DFT results

Within r²SCAN, an O atom (bonded to 2 In and 1 Ga; to 2 In, 1 Ga and 1 Zn without the defect; 3.22 Å from the defect) at an O vacancy holding one H (charge +1; as H on metal; the missing O was bonded to 1 In and 3 Zn; nearest metals Zn at 1.9 Å, Zn at 2.3 Å, In at 2.6 Å, Zn at 2.9 Å and Ga at 3.2 Å) in non-crystalline InGaZnO4 formed by cooling at 270 kelvin per picosecond (remark: not checked against measurements; a learned potential made the glass; includes a lasting rearrangement of the glass; without the cell's charged background, about 0.2 eV higher per unit of positive charge; with the core hole its sign may differ) is found to have an O 1s binding energy shift without final-state effects, relative to the O average in the defect-free film of -0.47 eV and an initial-state oxygen 1s core-electron binding energy minus that of the same atom without the defect of -0.40 eV.